| Crystal | Space group | Functional | Shear modulus (Hill average) [GPa] | Young's modulus (Hill average) [GPa] | Highest zone-centre vibration of the computed cell [cm⁻¹] | Energy of mixing from Sr2Sb and Sr2As in the I4/mmm structure [meV/atom] | Poisson's ratio (Hill average) | Longitudinal speed of sound in a polycrystal [km/s] |
|---|---|---|---|---|---|---|---|---|
| Sr8Sb3As | Amm2 | DFT-PBEsol | 21.26 | 51.77 | 157.3 | 7.346 | 0.217 | 3.613 |